Hf2RuNi (space group I4/mmm) by DFT-PBE -> crystallographic density D<sub>x</sub> 12.88 g/cc, mean nearest-neighbour distance 2.786 Å
Ge7C (space group P3m1) by PET-MAD-S 1.6 (machine-learned potential) -> V/N 20.1 Å^3/atom
HfGa (space group P-6m2, No. 187) by DFT-PBEsol -> crystallographic density D<sub>x</sub> 11.00 g/cc, mean nearest-neighbour distance 2.900 Å, lattice parameter a 3.070 Å, c-axis length 4.591 Å, average distance from the Ga site to its 12 nearest neighbors 2.985 Å
In<sub>3</sub>SbP<sub>2</sub> (space group I-4m2, No. 119), under biaxial strain of -0.5% in the (110) plane by DFT-PBE -> lattice parameter a 4.398 Å, c-axis length 18.31 Å, crystallographic density D<sub>x</sub> 4.954 g/cc, mean nearest-neighbour distance 2.647 Å, minimum first-shell distance around P 2.614 Å, largest P–ligand distance in the first coordination shell 2.617 Å
TiSi<sub>2</sub>GeO<sub>8</sub> (space group P-1, No. 2) by DFT (LDA) (remark: doubtful) -> electron band mass 1.94 m0
SnGe<sub>2</sub>SiO<sub>8</sub> (space group P2/m, No. 10) by rigid-ion Morse (force field) -> bulk modulus 271 GPa
L12 Ni3Fe (space group Pm-3m), at 7.5 GPa by DFT-PBEsol -> electronic density of states near the Fermi level (within about 0.2 eV) 0.748 states/eV per atom, Fermi-surface average of v<sub>F</sub> 2.892 10⁵ m/s, electron spin polarization in an energy window around E<sub>F</sub> -58.84 %, maximum local spin moment 2.792 Bohr magnetons, isotropically averaged Drude plasma energy 5.999 eV, ⟨ρλ⟩ (orientational average) 8.258 10⁻¹⁶ Ω m² [lab value: Ni3Fe (Cu3Au type, Pm-3m) at ambient pressure: ordered moment = 2.99 μB (for Fe, ordered state)]
ThHg<sub>2</sub> (space group P6<sub>3</sub>/mmc, No. 194), under biaxial strain of -2.4% in the (10-10) plane by DFT (r2SCAN) (remark: without LO-TO splitting) -> highest phonon wavenumber at q = 0 (without LO–TO splitting) 135 cm-1
TiNbAl<sub>6</sub> (space group C2/m, No. 12) by revPBE (remark: doubtful: it includes the strain energy of another functional's geometry) -> formation energy from the elements -0.40 eV/atom
ZrSSe (space group P3m1), -1.2% uniaxial strain along [11-20] by PBE+D3(BJ) (remark: without LO-TO splitting) -> highest phonon wavenumber at q = 0 (without LO–TO splitting) 313 cm-1
AgGaSSe, nanosheet by r2SCAN+D3(BJ) (remark: doubtful) -> electron work function 5.84 eV
Pb<sub>5</sub>STe<sub>4</sub> (space group I4/mmm, No. 139) by GFN1-xTB (tight binding) -> V/N 28.7 Å^3/atom